Simulation summary

Crystal	System	Method	Remark	Atomic charge of Zr from Bader analysis [e]	Q_Bader(ligands, total) [e]	Outward relaxation of the Zr atom [Å]	Minimum Zr-surface bond length [Å]	Number of unbroken bonds between the Zr atom and the surface
(1̄11) surface of β-ZrF₄	top Zr atom (originally bonded to 6 F) carrying 3 NMe2 (the surface has 3 F fewer), 1.80 nm² surface cell	r2SCAN+rVV10	a state may be metastable	2.51	-1.45	1.10	2.14	3
ZrO₂(1̄11) (monoclinic, fluorinated surface, 18.0 F/nm²)	top Zr atom (originally bonded to 6 F; already out on the surface, 6.4 Å from its lattice site) carrying 2 py (py = pyridine), on a reconstructed surface, cell area 1.33 nm²	r2SCAN+rVV10	crowded by its periodic images; includes a rearrangement of the surface; the surface has many rebuilt forms, and lower ones may exist; the surface is metastable, as it has a lower form	2.79	0.32	-0.08	2.17	3